crystal	space group	functional	*CO adsorption energy ΔE from r2SCAN [eV]
L12 PtCu$_3$ (111) surface	-	r²SCAN	-1.74
Ti$_4$O (11$\bar{2}$6) surface	R$\bar{3}$	r²SCAN	-4.533